| formula | symmetry | method | bulk modulus [GPa] |
|---|---|---|---|
| InSc5Al2N8 | I-4m2 | PET-OMat-S (machine-learned potential) | 145 |
| YScIn2N4 | Pmmm | DFT (PBEsol) | 174 |